crystal & space group & system & method & remark & result \\
\hline
monoclinic HfO2 & P21/c, monoclinic & Fe atom occupying a Hf lattice site, overall spin moment 4 μB when the defect charge is 0, 5 μB when it is -1 & HSE06 + one-dimensional multiphonon theory & the spin is unsure; the host also self-traps holes; from an extrapolated curve; near or past the s-wave limit, so it only shows fast capture; such values missed their lab check badly, and real capture can be far faster & direct multiphonon capture cross-section at 300 K (hole capture at charge -1) 3.1e-14 cm²; direct multiphonon capture cross-section at 150 K (hole capture at charge -1) 6.9e-14 cm²; direct multiphonon capture cross-section at 450 K (hole capture at charge -1) 1.9e-14 cm²; direct multiphonon capture coefficient at 300 K (hole capture at charge -1) 2.1e-07 cm³/s; activation energy of the capture cross-section near 300 K (hole capture at charge -1) -0.03 eV \\
silanol-terminated SiO2 (α-cristobalite, (101) face) with 4.9 single ≡Si–OH sites per nm² & - & Y atom (bonded to 15 C, and to O of the surface) of intact adsorbed YCp3, 0.61 nm⁻² coverage & PBEsol ΔSCF on r²SCAN+rVV10 geometries & not checked against measurements; less sure for a transition metal in a compound & core-level Y 3d5/2 binding-energy shift (relative to Y bonded to 15 C in gaseous YCp3) -0.58 eV \\
dissociation of adsorbed SiH3Cl into adsorbed SiH2Cl and H on W(110) & - & - & r²SCAN+rVV10//rev-vdW-DF2 & not checked against measurements & reaction energy (each species adsorbed separately) -0.43 eV \\
HfO4Si & I41/amd, tetragonal & Si antisite on the Hf site, charge +2, spin 1, about C1 symmetry, nucleus: O with 1 Si at 1.72 Å and 1 Hf at 2.38 Å, with the most spin & PBEsol on HSE06 geometries & a lower, rearranged state exists & isotropic ¹⁷O hyperfine coupling a -9.49 MHz; axial ¹⁷O hyperfine coupling b (A∥ = a + 2b) -40.7 MHz; quadrupole coupling eQVzz/h of ¹⁷O -7.25 MHz; net spin on the atom (in its Voronoi cell) 0.563 electrons \\
glassy Si4O5N2 & - & one N2 molecule, at one cell's bottleneck, in a ring of 7 Si, 3 N and 4 O atoms, centred 2.13 Å from the nearest atom of the undisturbed glass, closest contact N to O 2.53 Å, at the transition state & r²SCAN+rVV10 & a learned potential made the glass & Bader charge of the molecule -0.06 e; bond length in the molecule 1.115 Å; largest displacement of an atom of the glass 0.39 Å; strain energy of the glass 0.40 eV \\
gaseous GaEtCl2⁺ & - & doublet, cation of: dichloro(ethyl)gallium & ωB97X-D3(BJ) & - & Ga-C distance (center to ligand) 2.225 Å; Ga-Cl distance (center to ligand) 2.062 Å; C-Ga-Cl angle 108 degrees; Cl-Ga-Cl angle 144 degrees \\
electron-impact ion-pair formation from gas-phase SiH2F giving SiHF⁺ and H⁻ & - & - & B2GP-PLYP-D3(BJ)//ωB97X-D3(BJ) & not checked against measurements & thermochemical threshold energy at 0 K 11.30 eV \\
InGaZnO4 (amorphous, low density, 5.53 g/cm³) & - & O atom (bonded to 1 In, 1 Ga and 2 Zn; 3.44 Å from the defect) at an O vacancy holding two H (charge +2; as one H on metal and a hydroxyl; the missing O was bonded to 4 In; nearest metals In at 2.3 Å, In at 2.3 Å, In at 2.3 Å, In at 2.6 Å and Ga at 3.6 Å) & r²SCAN & not checked against measurements; a learned potential made the glass; without the cell's charged background, about 0.2 eV higher per unit of positive charge; with the core hole its sign may differ & initial-state O 1s binding-energy shift (relative to its element's mean in the defect-free film) 0.35 eV; initial-state O 1s binding-energy shift (relative to the same atom without the defect) 0.20 eV \\
(0001) surface of fluorinated α-Al2O3, 15.3 F atoms/nm² & - & reaction Al* + 3 F* + 2 SiH4(g) → Al vacancy + AlH2F(g) + 2 SiH3F(g) at a top Al atom (originally bonded to 3 O and 3 F), 1.37 nm² surface cell & ωB97M-V//r²SCAN+rVV10 & r2SCAN+rVV10 missed its lab check on which materials etch & overall reaction energy per atom removed 5.72 eV \\
reaction TaF5(g) + 5/3 (CH3)3CNH2(g) → TaN(s) + 5/3 CH3C(CH2)CH3(g) + 1/3 N2(g) + 5 HF(g) & - & - & RPBE//rev-vdW-DF2 & this method missed its lab check, putting depositions too far uphill & electronic reaction energy 5.21 eV; reaction free energy with each gas at 1 bar (200 °C) 2.05 eV; reaction free energy with each gas at 1 bar (300 °C) 1.46 eV; reaction free energy with each gas at 1 bar (400 °C) 0.87 eV \\
gas-phase reaction GeH3(NMe2) → GeH3 + NMe2 & - & - & PBE0-D3(BJ) & not checked against measurements & bond dissociation enthalpy at 298 K 282.4 kJ/mol; reaction entropy at 298 K and 1 bar 173 J/(mol K) \\
gas-phase dissociation MoOCl(OiPr) → MoCl(OiPr) + O & - & - & B2GP-PLYP-D3(BJ)//ωB97X-D3(BJ) & not checked against measurements & bond dissociation energy at 0 K 6.96 eV \\
MoH2Cp2 adsorbed on Si-terminated tetragonal MoSi2(112) & - & - & rev-vdW-DF2 & this method missed its lab check; some starts fell apart, so it may be short-lived & adsorption energy (negative if bound) -1.34 eV; formation energy (against Mo(s), CH4(g) and H2(g)) 10.45 eV \\
amorphous In-Ga-Zn-O (In:Ga:Zn = 1:3:2) & - & Zn atom (bonded to 4 O; 3.62 Å from the defect) at an O vacancy holding one H (charge +1; as H on metal; the missing O was bonded to 1 In, 1 Ga and 2 Zn; nearest metals Ga at 1.8 Å, Zn at 1.9 Å, In at 2.4 Å, Zn at 2.6 Å and Ga at 3.6 Å) & HSE06 on r²SCAN geometries & such values missed their lab check; a learned potential made the glass & quadrupole coupling C_Q of ⁶⁷Zn 17.9 MHz \\
gas-phase dissociative electron attachment e⁻ + SnCl2(NMe2)2 → SnCl2(NMe2)⁻ + NMe2 & - & - & PBE0-D3(BJ)//ωB97X-D3(BJ) & not checked against measurements & thermochemical threshold energy at 0 K -1.02 eV \\
a-GaZnO (Ga:Zn = 2:1) & - & O atom (neighbours Ga at 1.86 Å (which has 3 O), Ga at 1.88 Å (4 O), Ga at 1.89 Å (4 O); 5.42 Å from the defect) at an O vacancy holding one H (charge 0; as H on metal; the missing O was bonded to 2 Ga and 1 Zn; nearest metals Ga at 1.9 Å, Ga at 2.0 Å, Zn at 2.1 Å, Ga at 2.6 Å and Zn at 3.1 Å) & HSE06 on r²SCAN geometries & a learned potential made the glass; this form is never the stable one in HSE06 & net s spin on the atom (in its PAW sphere) 0.007 electrons; net p spin on the atom (in its PAW sphere) 0.041 electrons \\
an adlayer of Al(CH3) on Ir(211) & - & 1.09 nm² cell & rev-vdW-DF2 & not checked against measurements & mean formation energy per adsorbate (0.9 per nm², against Al(s), CH4(g) and H2(g)) -2.30 eV; mean formation energy per adsorbate (2.7 per nm², against Al(s), CH4(g) and H2(g)) -2.31 eV; mean formation energy per adsorbate (3.7 per nm², against Al(s), CH4(g) and H2(g)) -2.23 eV; mean formation energy per adsorbate (5.5 per nm², against Al(s), CH4(g) and H2(g)) -1.96 eV; mean formation energy per adsorbate (6.4 per nm², against Al(s), CH4(g) and H2(g)) -1.89 eV; mean formation energy per adsorbate (8.2 per nm², against Al(s), CH4(g) and H2(g)) -1.75 eV \\
gas-phase reaction AlF3 → AlF2 + F & - & - & ωB97M(2)//PBE0-D3(BJ) & not checked against measurements & reaction enthalpy at 298 K 632.5 kJ/mol \\
interstitial O at the coincidence interface of Si-terminated CoSi2(111) with two sheets of graphene & - & a single solute atom per 1.10 nm², 3:7 in-plane cell ratio, misoriented by 10.9°, graphene strained 0.1%/0.1% & RPBE+D4 & the same calculation in r2SCAN missed its lab check; an idealized interface, with no sites tried inside the graphene & Rice-Wang change in the work of separation per solute atom (negative if embrittling) (solute on the graphene fracture surface) 3.52 eV \\
Cu2O(100) with 5.6 bridging OH/nm² (model of native copper oxide) & - & reaction O-H* + Ru(tmm)(CO)3 → O-Ru(CO)3(tmm·H)* (Ru(tmm)(CO)3 = tricarbonyl(trimethylenemethane)ruthenium) at a full inhibitor layer of aniline (bound by aniline + OH* → C6H6N* + H2O; 4.2 per nm²), less one molecule per cell,, 1.43 nm² supercell, gas pressure 10 Pa & transition-state theory on HSE06-D3(BJ)//r²SCAN+rVV10 & not checked against measurements; from a constrained structure, not a true saddle; the product can fall back, so it assumes a further step that takes 1 s; with estimated vibrations & log10 of the net rate per site in s⁻¹, ignoring competing reactions (150 °C) -25.7; log10 of the net rate per site in s⁻¹, ignoring competing reactions (250 °C) -23.4; log10 of the net rate per site in s⁻¹, ignoring competing reactions (350 °C) -21.9 \\
the reaction AlCl2* → AlCl* + Cl* on Al-terminated γ-TiAl(110) & - & - & RPBE//rev-vdW-DF2 & - & activation barrier from the adsorbed reactant 0.30 eV \\
amorphous In-Zn oxide (In:Zn = 1:1) & - & In atom (bonded to 6 O; 3.81 Å from the defect) at interstitial H (charge -1; as H on metal; nearest metals In at 1.7 Å, In at 1.9 Å, In at 2.7 Å, In at 2.8 Å and In at 3.4 Å) & HSE06 on r²SCAN geometries & such values missed their lab check, which had only other elements; a learned potential made the glass; usually not the lowest form at this charge & quadrupole coupling C_Q of ¹¹⁵In 255 MHz \\
a free-standing (211) film of 5 cation layers cut from antipolar orthorhombic (Pbca) Hf0.5Zr0.5O2 & - & indexed on a 10.0 × 5.2 × 5.1 Å cell, Hf and Zr in alternate planes, with 4 H2O taken up on each face per 90 Å² cell & r²SCAN on r²SCAN+rVV10 geometries & the same calculation in r2SCAN+rVV10 missed its lab check & surface energy (mean of both faces, relative to the crystal and free H2O at 0 K) 0.34 J/m²; energy change from the bare film (per H2O taken up, negative if favorable) -1.355 eV \\
the gas-phase dissociative ionization e⁻ + TeOCl2 → TeOCl⁺ + Cl + 2 e⁻ & - & - & PBE0-D3(BJ)//ωB97X-D3(BJ) & not checked against measurements & thermochemical threshold energy at 0 K 11.86 eV \\
dissociation of adsorbed SiF4 into adsorbed SiF3 and F on Ru(0001) & - & - & r²SCAN+rVV10//rev-vdW-DF2 & the same calculation in rev-vdW-DF2 missed its lab check; DFT didn't follow the whole path & activation barrier from the adsorbed reactant 0.53 eV; energy of the transition state relative to the gas-phase reactant 0.19 eV \\
C3Nb4 & Pm-3m, cubic & - & r²SCAN+rVV10//rev-vdW-DF2 & not checked against measurements; has imaginary modes & harmonic enthalpy of formation at 298 K -0.546 eV/atom \\
an As dangling bond (backed by one Al, one Ga and one In) near the interface of Al2O3 on As-terminated In0.5Ga0.5As(001) & - & 1.1 Å into the In0.5Ga0.5As from interface 1, the upper As-terminated (001) face of In0.5Ga0.5As against Al2O3, total charge -1, reaction: As-H + H in a bond of the channel → bare As + H2 & HISS + transition-state theory with a kT/h prefactor & one path at one site in one model; the bonds that change differ from those named; the H2 is bound to the site; not checked against measurements & log10 of the zero-point-corrected forward rate per second (at 125 °C) -2.9; log10 of the zero-point-corrected forward rate per second (at 400 °C) 3.8 \\
Cu substituting for Al at the Σ9 (221)[1-10] symmetric tilt grain boundary in CsCl-type RuAl & - & one solute atom per 0.80 nm² & GGA-PBEsol & not checked against measurements & Rice-Wang change in the work of separation per solute atom (negative if embrittling) (solute left where the cleavage finds it) -0.06 eV \\
intermediate in the aqueous oxidation of the Si-Si bond of Si(OH)3-SiH3 (a cluster model of silicon) by H2O2 & - & 4 further explicit waters, etchant at 1 mol/L, multistep oxidation; at this point: adduct & ωB97M-V/SMD//B3LYP-D4 & - & Si-Si Wiberg bond order (bond to the leaving group) 0.84; intrinsic atomic orbital charge on the central Si 1.51 e; intrinsic atomic orbital charge on the leaving Si 0.28 e \\
180° DW on (100) in o-ZrO2 (Pca21) & - & +1% biaxial strain orthogonal to the polarization axis, tetragonal pattern maintained and polar layers in register & r²SCAN+rVV10 & not checked against measurements & wall energy 192.7 mJ/m²; barrier for the whole wall to move one step (with oxygen staying in its cation tetrahedron) 70.9 mJ/m²; field that removes the barrier for the whole wall to move at 0 K (with oxygen staying in its cation tetrahedron) 6.9 MV/cm; change in polarization across the wall (with oxygen staying in its cation tetrahedron) 99.8 μC/cm²; expansion across the wall 3 pm \\
gaseous CuFCl & - & name: chlorofluorocopper & ωB97M-V//ωB97X-D3(BJ) & not checked against measurements; a ground state's spin is unsure & adiabatic ionization energy 11.64 eV \\
AlNi & Pm-3m, cubic & under (110)[1-11] shear, all other stress components relaxed & r²SCAN & - & true shear stress (at 1.4% shear strain) 0.76 GPa; true shear stress (at 3.5% shear strain) 1.83 GPa; true shear stress (at 7% shear strain) 3.46 GPa; true shear stress (at 10.5% shear strain) 4.90 GPa; true shear stress (at 14% shear strain) 5.96 GPa; true shear stress (at 17.5% shear strain) 6.90 GPa \\